AuPt6Pd2Nb3 (space group C2/m) was studied in DFT (r2SCAN), where its magnetic moment equals 0.00 μB/atom.

Within r2SCAN+rVV10, In6Cs2Ge3Te14 (space group P-3m1) is found to have a magnetic moment of 0.00 μB/atom.

V2MgO5 (space group Cmcm) was studied in r2SCAN+U, where its magnetic moment equals 0.00 μB/atom.

Within r2SCAN+U, TlAl7Cr7GeSb8O48 (space group Cmm2) (remark: the magnetic order is undecided) is found to have a magnetic moment of 0.19 μB/atom.

CsThIr4Ge4 (space group P4/nmm) was studied in DFT (PBEsol), where its magnetic moment equals 0.00 μB/atom.

Within r2SCAN+rVV10, Mg3Si2Se6 (space group P-31c) is found to have a magnetic moment of 0.00 μB/atom.

Within DFT (r2SCAN), ordered Hf2Se0.5S0.5 (space group P4mm) (remark: the magnetic order is undecided) is found to have a magnetic moment of 0.00 μB/atom.

Within r2SCAN+rVV10, α-cristobalite SiO2 (space group P41212) is found to have a magnetic moment of 0.00 μB/atom.

farringtonite (Mg3P2O8) was studied in DFT (r2SCAN), where its magnetic moment equals 0.00 μB/atom.

Fe3B2 (space group P4/mbm) was studied in DFT (r2SCAN), where its magnetic moment equals 1.44 μB/atom.

vaterite LuBO3 (space group C2/c) was studied in DFT (r2SCAN), where its magnetic moment equals 0.00 μB/atom.

HfScCuGe2Se6 (space group Pmn2_1) was studied in r2SCAN+D4, where its magnetic moment equals 0.00 μB/atom.